{"compound": "CsNa2TaS4(100)", "space_group": "I-42m, No. 121", "system": "10.8 Å thick film", "method": "DFT (PBEsol)", "calculated E_gap [eV]": 2.39}
{"compound": "Ba4Pt8AsP3", "space_group": "C222, No. 21", "method": "PET-MAD-S 1.6 (machine-learned potential)", "enthalpy of formation [eV atom⁻¹]": -1.07}